Simulation summary

Q: What does r²SCAN give for Ga3Al3PAs5 (Pm)?
A: The cell parameter a is 6.899 Å, the b-axis lattice constant is 3.989 Å and the c lattice constant is 9.760 Å.

Task: estimate the r²SCAN result for S-site As (As_S) (next to 3 Cd and 1 Zn) in ordered Cd0.875Zn0.125S0.25Se0.75 (Pm) (1 of 4 replaced).
Answer: cell parameter a 7.328 Å, b-axis lattice constant 4.261 Å, c lattice constant 14.22 Å, average bond length at the dopant site (4 nearest neighbors) 2.554 Å and ΔV_atom/V_atom 0.725 %

Task: estimate the r²SCAN result for vanadium-site Ag (Ag_V) in VPd3 (Pm-3m) (1 of 8 replaced).
Answer: cell parameter a 3.884 Å, average bond length at the dopant site (12 nearest neighbors) 2.805 Å and ΔV_atom/V_atom 0.151 %

Q: What does PBEsol give for Sc12CuIn3 (P4/mmm)?
A: The cell parameter a is 4.442 Å and the c lattice constant is 17.49 Å.

Task: estimate the HSE06+D3 result for PbZnTe2 (P3m1).
Answer: cell parameter a 4.349 Å, c lattice constant 17.12 Å, ρ_calc 6.248 g/cc, average nearest-neighbor distance ⟨dNN⟩ 2.775 Å and average layer spacing d_avg 8.561 Å

Q: What does r²SCAN give for Bi substituting for Si in Sn3Si3N8 (P-6) (1 in 6)?
A: The cell parameter a is 8.385 Å, the c lattice constant is 3.233 Å, the average bond length at the dopant site (4 nearest neighbors) is 2.158 Å and the ΔV_atom/V_atom is 6.127 %.

Task: estimate the r²SCAN result for CoPTe (Pmn2_1).
Answer: cell parameter a 3.649 Å, b-axis lattice constant 4.801 Å, c lattice constant 5.838 Å, ρ_calc 7.062 g/cc, average nearest-neighbor distance ⟨dNN⟩ 2.354 Å and minimum distance between any two atoms 2.282 Å

Q: What does PBEsol give for Eu substituting for Ba in Ba2ScRuO6 (Fm-3m) (1 in 6) (remark: not the ground state)?
A: The cell parameter a is 8.048 Å, the average bond length at the dopant site (12 nearest neighbors) is 2.789 Å and the ΔV_atom/V_atom is -1.245 %.

Task: estimate the r²SCAN result for F-site S (S_F) in SrCuF4 (I4/mcm) (1 of 16 replaced).
Answer: cell parameter a 5.725 Å, c lattice constant 10.63 Å, mean nearest-neighbor distance dNN of the dopant site 2.157 Å and ΔV_atom/V_atom 2.498 %

Task: estimate the r²SCAN result for N-site P (P_N) (site 3 of 8) in ordered TaW0.5Mo2.5N4 (P3m1) (4.17% P-doped).
Answer: cell parameter a 2.878 Å, c lattice constant 23.16 Å, average bond length at the dopant site (6 nearest neighbors) 2.326 Å and ΔV_atom/V_atom 1.972 %

Task: estimate the r²SCAN result for ordered In0.5Ga0.5P0.375As0.625 (P3m1).
Answer: cell parameter a 4.092 Å and c lattice constant 27.12 Å

Task: estimate the PBEsol result for F substituting for O (site 1 of 2) in Na5NpO6 (C2/m) (1 in 18).
Answer: cell parameter a 5.797 Å, b-axis lattice constant 9.983 Å, c lattice constant 5.733 Å, mean nearest-neighbor distance dNN of the dopant site 2.326 Å and ΔV_atom/V_atom 0.394 %

Q: What does r²SCAN give for Pb substituting for In (next to 2 P and 2 Sb) in In4PAsSb2 (P-4m2) (1 in 16)?
A: The cell parameter a is 4.466 Å, the c lattice constant is 12.60 Å, the average bond length at the dopant site (4 nearest neighbors) is 2.847 Å and the ΔV_atom/V_atom is 1.247 %.

Q: What does HSE06 give for germanium(IV) oxide (Ima2) (remark: doubtful: two programs disagree under PBEsol)?
A: The cell parameter a is 10.83 Å and the b-axis lattice constant is 8.478 Å.

Q: What does r²SCAN give for Pt2Ni (I4_1/amd)?
A: The cell parameter a is 3.809 Å, the c lattice constant is 23.08 Å, the ρ_calc is 17.81 g/cc, the average nearest-neighbor distance ⟨dNN⟩ is 2.663 Å and the minimum distance between any two atoms is 2.644 Å.

Q: What does r²SCAN give for Zn-site Ga (Ga_Zn) in Cd2ZnSSe2 (Cmc2_1) (1 of 6 replaced)?
A: The cell parameter a is 12.63 Å, the b-axis lattice constant is 7.236 Å, the c lattice constant is 6.755 Å, the average bond length at the dopant site (4 nearest neighbors) is 2.403 Å and the ΔV_atom/V_atom is 1.233 %.

Task: estimate the r²SCAN result for V2CuPtPd12 (I4/mmm).
Answer: cell parameter a 7.803 Å, c lattice constant 7.591 Å, ρ_calc 11.77 g/cc, average nearest-neighbor distance ⟨dNN⟩ 2.674 Å and mean interatomic distance between vanadium and its 12 nearest neighbouring atoms 2.711 Å

Task: estimate the r²SCAN result for Te-site Sb (Sb_Te) (site 3 of 4) in ordered ZnSe0.5Te0.5 (P3m1) (1 of 12 replaced).
Answer: cell parameter a 4.150 Å, c lattice constant 27.42 Å, average bond length at the dopant site (4 nearest neighbors) 2.560 Å and ΔV_atom/V_atom -0.240 %

Task: estimate the r²SCAN result for Mg-site Pb (Pb_Mg) in Ba4Mg3 (Cmmm) (1 of 12 replaced).
Answer: cell parameter a 6.792 Å, b-axis lattice constant 12.04 Å, c lattice constant 7.438 Å, average bond length at the dopant site (12 nearest neighbors) 3.741 Å and ΔV_atom/V_atom -0.666 %

Q: What does r²SCAN give for N-site C (C_N) in Ba4N2F (R-3m) (1 of 8 replaced)?
A: The cell parameter a is 4.012 Å, the c lattice constant is 43.29 Å, the average bond length at the dopant site (6 nearest neighbors) is 2.793 Å and the ΔV_atom/V_atom is 1.726 %.

Q: What does r²SCAN give for Ca2Ir4CuGe3 (C222)?
A: The cell parameter a is 5.889 Å, the b-axis lattice constant is 5.891 Å and the c lattice constant is 10.19 Å.

Q: What does r²SCAN give for Ta2Mo3C2N3 (P3m1)?
A: The cell parameter a is 2.922 Å and the c lattice constant is 14.21 Å.

Task: estimate the r²SCAN result for ordered Mg2Si0.25Ge0.75 (Pm-3m).
Answer: cell parameter a 6.347 Å

Q: What does r²SCAN give for Mo substituting for Cu in CuAlTe2 (I-42d) (1 in 8)?
A: The cell parameter a is 6.074 Å and the c lattice constant is 12.03 Å.

Task: estimate the r²SCAN result for Co2AgCu4 (R3m).
Answer: cell parameter a 2.576 Å and c lattice constant 44.90 Å

Q: What does HSE06 give for Mo-site W (W_Mo) (site 1 of 2) in calcium molybdenum oxide (C2/m) (12.5% W-doped)?
A: The cell parameter a is 10.99 Å, the b-axis lattice constant is 10.12 Å, the c lattice constant is 7.474 Å, the average bond length at the dopant site (4 nearest neighbors) is 1.774 Å and the ΔV_atom/V_atom is 0.091 %.

Q: What does r²SCAN give for As substituting for Sb (site 1 of 2) in Sc8SnSb5 (I-4) (1 in 10)?
A: The cell parameter a is 8.632 Å, the c lattice constant is 8.698 Å, the average bond length at the dopant site (8 nearest neighbors) is 2.898 Å and the ΔV_atom/V_atom is -1.400 %.

Q: What does r²SCAN give for Al-site Si (Si_Al) in TiAuAl (I4mm) (1 of 9 replaced)?
A: The cell parameter a is 2.929 Å, the c lattice constant is 11.24 Å, the average bond length at the dopant site (12 nearest neighbors) is 2.808 Å and the ΔV_atom/V_atom is -0.572 %.

Q: What does r²SCAN give for N-site P (P_N) (site 2 of 3) in Ti8N4O (P-4m2) (1 of 8 replaced)?
A: The cell parameter a is 4.271 Å, the c lattice constant is 8.631 Å, the average bond length at the dopant site (6 nearest neighbors) is 2.297 Å and the ΔV_atom/V_atom is 5.243 %.

Task: estimate the r²SCAN result for Ta-site Sc (Sc_Ta) in D022 TaPd3 (I4/mmm) (20% Sc-doped).
Answer: cell parameter a 3.910 Å, c lattice constant 8.003 Å, average bond length at the dopant site (12 nearest neighbors) 2.817 Å and ΔV_atom/V_atom 0.743 %

Task: estimate the r²SCAN result for In3AlAs4 (I-42m).
Answer: cell parameter a 6.001 Å and c lattice constant 11.96 Å

Task: estimate the r²SCAN result for TiNb2Ge2 (P4/mbm).
Answer: cell parameter a 6.782 Å, c lattice constant 3.567 Å, ρ_calc 7.673 g/cc, average nearest-neighbor distance ⟨dNN⟩ 2.591 Å and mean interatomic distance between titanium and its 4 nearest neighbouring atoms 2.648 Å